Task: estimate the rVV10 result for Pd2TiMg (Fm-3m, no. 225).
Answer: DOS within ~0.2 eV of EF 0.907 states/eV per atom and Fermi-surface average of vF 3.609 10⁵ m/s

Q: What does r²SCAN give for BiSr2O2 (I4/mmm, no. 139)?
A: The volume is 24 Å3/atom.

Task: estimate the LDA result for LaBiO2Se (P21/m) (+3% uniaxial strain along [001]).
Answer: calculated band-gap energy 2.0 eV

Q: What does HSE06 give for SnCdMgS3 (P3m1, no. 156) ((11-20) in-plane biaxial strain of +1%, no out-of-plane cell relaxation)?
A: The calculated band-gap energy is 1.3 eV.

Q: What does HSEsol give for L12 CrPd3 (Pm-3m) (remark: not the ground state)?
A: The volume is 14 Å3/atom.

Q: What does HSE06 give for CaK2H3F (Immm, no. 71) (biaxial ε∥ = -0.5%, (001) plane) (remark: without LO-TO splitting)?
A: The highest optical phonon frequency at Γ is 1275 cm⁻¹.

Task: estimate the HSE12 result for InPd3 (R-3m, no. 166).
Answer: DOS within ~0.4 eV of EF 0.417 states/eV per atom

Task: estimate the HSE06 result for Sc2MgO (R-3m, no. 166) (remark: without LO-TO splitting).
Answer: highest optical phonon frequency at Γ 420 cm⁻¹

Task: estimate the TPSSh result for Ca5TeSe4 (Immm) (at 0.5 GPa).
Answer: calculated minimum direct energy gap 2.583 eV

Task: estimate the PBEsol result for AlCuIrTa (F-43m, no. 216).
Answer: Voigt–Reuss–Hill shear modulus 32.92 GPa, aggregate Young's modulus Y (VRH) 94.16 GPa, elastic tensor component C11 229.4 GPa, elastic tensor component C12 222.7 GPa, elastic tensor component C44 94.13 GPa and polycrystalline Poisson's ratio ν (Hill average) 0.430

Q: What does PBEsol give for GaAlLi2I8 (C2, no. 5) (remark: doubtful: it relaxed to a cell whose proportions differ from the given one's by over 8%)?
A: The volume is 39 Å3/atom.

Q: What does PET-OMAD-S (machine-learned potential) give for Ta5NbRu2 (I4/mmm)?
A: The bulk modulus B0 is 211 GPa.